Computed values

compound & space group & system & theory & remark & result & experiment \\
\hline
Ti3Pt2CuAl6 & Imm2, #44 & +3% equibiaxial strain in (010) & TPSS & - & density of states within about 0.4 eV of the Fermi level 0.551 states/eV per atom; energy relative to the unstrained cell 16.66 meV/atom; mean in-plane stress, positive in tension 5.899 GPa & - \\
MoSi4C5 & P3m1, #156 & +0.8% uniaxial strain parallel to [11-20] & DFT-PBEsol & - & volume 10.9 Å³/atom & - \\
NaHSeO4 & P21/c & on the lattice of NaHSO4 & SCAN & - & calculated band gap 4.37 eV & - \\
copper dioxide & Fd-3m, #227 & pressure: 8 GPa & DFT-r2SCAN & - & density of states within about 0.4 eV of the Fermi level 0.616 states/eV per atom; spin polarisation near the Fermi level 86.04 %; largest spin moment on one atom 0.423 μB & - \\
GeSe2 & - & sheet & DFT-PBEsol & doubtful: the smearing may have much effect on the result & mean in-plane Young's modulus of the sheet 28.50 N/m & - \\
Sr2RuSnO6 & P4/mmm & - & MACE-MPA-0 (machine-learned potential) & - & lowest optical phonon at the zone centre (negative if imaginary) 45.32 cm⁻¹ & - \\
Ru6Ir & P-3m1, #164 & -0.8% equibiaxial strain in (10-10) & SevenNet-0 (machine-learned potential) & - & energy relative to the unstrained cell 1.005 meV/atom; mean in-plane stress, positive in tension -1.498 GPa & - \\
Mg2SSe & P-4m2, #115 & +1.6% uniaxial strain parallel to [001] & GW (G0W0 from PBE) & - & calculated band gap 4.24 eV & - \\
M'-type yttrium orthotantalate & - & -3.6% equibiaxial strain in (001) & DFT-PBEsol & - & hole mass (harmonic mean over directions) 1.931 m_e; energy relative to the unstrained cell 31.44 meV/atom; mean in-plane stress, positive in tension -11.94 GPa & - \\
Cd6Hg2MgZnTe10 & Pm, #6 & +1% equibiaxial strain in (001) & PET-MAD-S 1.6 (machine-learned potential) & - & volume 34.8 Å³/atom & - \\
α-hafnium metal & - & +0.75% equibiaxial strain in (10-10) & DFT-r2SCAN & - & density of states within about 0.2 eV of the Fermi level 0.667 states/eV per atom; mean Fermi velocity 4.573 10⁵ m/s; energy relative to the unstrained cell 1.622 meV/atom; mean in-plane stress, positive in tension 1.520 GPa & - \\
V6OsGe & Pm-3, #200 & +1.5% uniaxial strain parallel to [110] & DFT-PBE & - & volume 13.7 Å³/atom & - \\
InSb & P63/mmc & - & PET-OMat-S (machine-learned potential) & - & bulk modulus 44 GPa & InSb (zincblende, F-43m): bulk modulus = 47 GPa \\
KNa2PS4 & I-42m, #121 & lattice parameters set to KAg2PS4 values & MACE-MPA-0 (machine-learned potential) & - & elastic constant C11 68.24 GPa; elastic constant C12 41.51 GPa; elastic constant C13 32.05 GPa; elastic constant C33 24.06 GPa; elastic constant C44 7.95 GPa & - \\
Sc4In3GaN8 & Pm, #6 & - & DFT (LDA) & - & hole mass (harmonic mean over directions) 0.520 m_e & - \\
Cu6STeCl2 & C2, #5 & - & DFT-PBE & - & mean electron mass 0.20 m_e & - \\